Computed values

Compound	Space group	Case	Functional	Remark	Result
AlCoNiTa	F-43m	-	PET-OMat-S (machine-learned potential)	without LO-TO splitting	top zone-centre optical mode 297 cm⁻¹
rhombohedral LaFeO3	R-3c	+2% uniaxial strain along [11-20]	DFT-HSE06	doubtful: the cells may differ in a second way, such as a distortion that only some of them made, so their differences needn't come from the stated change	calculated bandgap energy 1.90 eV
AgCoCuW	F-43m	-	WC	doubtful	electronic density of states near the Fermi level (within about 0.2 eV) 0.956 states/eV per atom; largest atomic spin magnetic moment 0.703 Bohr magnetons
Fe2Ni9Pd	P4/mmm	-	MACE-MPA-0 (machine-learned potential)	-	minimum optical phonon frequency ω_min at the Γ point (imaginary modes negative) 102.4 cm⁻¹
B6MgV2	P6/mmm	-	GAM	-	volume 7.7 Å3/atom
LaPbRuSi	P21/m	uniaxial [010] strain of +2%, laterally clamped	DFT-HSE06	-	calculated bandgap energy 0.00 eV
GaLaPd4	Cmmm	-	PET-OMat-S (machine-learned potential)	-	E_form -0.81 eV per atom
Fe2NNiZn	P4/mmm	-	WC	-	calculated bandgap energy 0.00 eV
ordered Ga0.375Al0.625N	Pm	Pm atomic arrangement with 50% mixed pairs	SevenNet-0+D3(BJ) (machine-learned potential)	-	volume 10.8 Å3/atom
Cr2NiAu	P4/mmm	+2.4% uniaxial strain along [110]	DFT-HSE06	doubtful	energy relative to the unstrained structure 2.163 meV atom⁻¹; tension-positive uniaxial stress 2.006 GPa
B3Sb2As	P3m1	-	HSE12	-	calculated bandgap energy 1.50 eV
Ca2In	Cmc21	-	MACE-MPA-0 (machine-learned potential)	doubtful: it relaxed to a cell whose proportions differ from the given one's by over 8%	relative energy E_rel (reference: P-62m structure) 90.64 meV atom⁻¹
Mg3MnO4	Cmmm	-	rigid-ion Morse (force field)	-	compression modulus 157 GPa
CHf4O	I41md	-	DFT-PBEsol	-	volume 15.4 Å3/atom
Pd2Sn3	P63/mmc	-	optB88-vdW	-	electronic density of states near the Fermi level (within about 0.2 eV) 0.349 states/eV per atom
As2Mg2O7	C2/m	lattice fixed to that of Mg2Ta2O7	DFT-HSE06	-	calculated bandgap energy 4.30 eV